DFT results

* a-InGaZnO₄ at a low density of 5.53 g/cm³, In atom (bonded to 6 O at 2.07 to 2.48 Å), undefected host, quenched structure no. 8: HSE06 on r2SCAN geometries (remark: such values missed their lab check, which had only other elements; a learned potential made the glass) C_Q (e²qQ/h) of ¹¹⁵In -330 MHz